At the DFT (PBEsol) level, RhCo3 in P-6m2, No. 187 shows an electronic DOS in a window of about ±0.2 eV centered on the Fermi energy of 1.092 states/eV per atom, a Fermi-surface average of v_F of 2.960 10⁵ m/s, a DOS spin polarization near E_F of -25.15 % and a maximum spin magnetic moment on a single atom of 1.786 Bohr magnetons.

At the HSE06 hybrid DFT level, Heusler FeCo2In in Fm-3m, No. 225 shows an electronic DOS in a window of about ±0.2 eV centered on the Fermi energy of 0.475 states/eV per atom, a DOS spin polarization near E_F of -53.10 %, a G_VRH of 68.81 GPa, a Young's modulus E in the Hill approximation of 170.8 GPa, a c11 of 171.0 GPa and a c12 of 79.20 GPa.

According to DFT-LDA, xenon difluoride in Fm-3m, No. 225 (remark: doubtful: a missing or small moment may come from starting with too little spin, or none) has an electronic DOS in a window of about ±0.2 eV centered on the Fermi energy of 2.160 states/eV per atom and a Fermi-surface average of v_F of 1.615 10⁵ m/s.

At the DFT (PBEsol) level, La2Pd3Au4 in Fmmm, No. 69 shows an electronic DOS in a window of about ±0.2 eV centered on the Fermi energy of 0.395 states/eV per atom.

At the N12 level, Ti3Co3Al2 in R32, No. 155 shows an electronic DOS in a window of about ±0.2 eV centered on the Fermi energy of 0.983 states/eV per atom.

At the DFT (PBEsol) level, VNi7 in I4/mmm, No. 139 shows an electronic DOS in a window of about ±0.2 eV centered on the Fermi energy of 1.274 states/eV per atom.

According to DFT (PBEsol), ZrV2NiSi2 in R-3m, No. 166 has an electronic DOS in a window of about ±0.2 eV centered on the Fermi energy of 1.075 states/eV per atom.

At the HSE06 hybrid DFT level, V5Ge in P-62m, No. 189 (lattice fixed to that of Ti5Ge) shows an electronic DOS in a window of about ±0.2 eV centered on the Fermi energy of 1.012 states/eV per atom.

At the rSCAN level, Pt5Ag in P4/mmm (-0.8% biaxial strain in the (100) plane) shows an electronic DOS in a window of about ±0.2 eV centered on the Fermi energy of 1.333 states/eV per atom.

According to HSE06 hybrid DFT, InGaNSb in P3m1 (on the lattice of InAlNSb) has an electronic DOS in a window of about ±0.2 eV centered on the Fermi energy of 0.208 states/eV per atom.

According to HSE06+D3(BJ), Sn2ZrSeTe5 in P3m1, No. 156 has an electronic DOS in a window of about ±0.2 eV centered on the Fermi energy of 0.132 states/eV per atom.

According to HSE06 hybrid DFT, HfTiN2H2 in P4mm, No. 99 has an electronic DOS in a window of about ±0.2 eV centered on the Fermi energy of 0.037 states/eV per atom.

According to r2SCAN meta-GGA, Ir3Fe3Cu2 in Cmmm, No. 65 (-3.6% biaxial strain in (001), no Poisson relaxation) has an electronic DOS in a window of about ±0.2 eV centered on the Fermi energy of 0.670 states/eV per atom, a DOS spin polarization near E_F of -6.13 % and a maximum spin magnetic moment on a single atom of 2.843 Bohr magnetons.

At the HSE06 hybrid DFT level, RhNiCuAl in Pmmm shows an electronic DOS in a window of about ±0.2 eV centered on the Fermi energy of 0.223 states/eV per atom and a Fermi-surface average of v_F of 6.678 10⁵ m/s.

At the r2SCAN meta-GGA level, La2BiAs in P4/mmm (at 1.5 GPa) shows an electronic DOS in a window of about ±0.2 eV centered on the Fermi energy of 0.061 states/eV per atom.

At the rSCAN level, MnCoFe2 in P4/mmm (+1.5% uniaxial strain along [001]) shows an electronic DOS in a window of about ±0.2 eV centered on the Fermi energy of 0.498 states/eV per atom, a Fermi-surface average of v_F of 2.677 10⁵ m/s, a DOS spin polarization near E_F of 59.58 % and a maximum spin magnetic moment on a single atom of 2.762 Bohr magnetons.

At the HSE06+D3(BJ) level, 1T-WSe2 in P-3m1 shows an electronic DOS in a window of about ±0.2 eV centered on the Fermi energy of 0.298 states/eV per atom and a Fermi-surface average of v_F of 5.636 10⁵ m/s.

According to r²SCAN+rVV10, Na2LiNiH6 in Fm-3m, No. 225 (under 3 GPa) has an electronic DOS in a window of about ±0.2 eV centered on the Fermi energy of 0.245 states/eV per atom.

At the BLYP level, Zr2VSb in P4/mmm, No. 123 (lattice fixed to that of Zr2NbSb) shows an electronic DOS in a window of about ±0.2 eV centered on the Fermi energy of 0.857 states/eV per atom and a Fermi-surface average of v_F of 2.855 10⁵ m/s.

According to HSE06 hybrid DFT, YGe3 in Cmcm, No. 63 (under 6 GPa) has an electronic DOS in a window of about ±0.2 eV centered on the Fermi energy of 0.276 states/eV per atom.

According to DFT (PBEsol), MgTi2C in R3m, No. 160 has an electronic DOS in a window of about ±0.2 eV centered on the Fermi energy of 0.698 states/eV per atom, a Fermi-surface average of v_F of 2.648 10⁵ m/s, a G_VRH of 34.92 GPa, a Young's modulus E in the Hill approximation of 93.97 GPa, a c11 of 229.1 GPa and a c12 of 77.93 GPa.

According to DFT (PBEsol), Ru3Ni3Ge2Si2 in Cm, No. 8 (+1% (010) biaxial strain) has an electronic DOS in a window of about ±0.2 eV centered on the Fermi energy of 0.703 states/eV per atom, a strain energy E_s of 1.869 meV per atom and an average in-plane stress (tensile positive) of 2.158 GPa.

At the DFT-LDA level, AgAu2CuIn2 in P3m1 (on the lattice of NiAu2CuIn2) shows an electronic DOS in a window of about ±0.2 eV centered on the Fermi energy of 0.235 states/eV per atom.

At the DFT (PBEsol) level, Ta5W3 in P4/mmm, No. 123 shows an electronic DOS in a window of about ±0.2 eV centered on the Fermi energy of 0.907 states/eV per atom.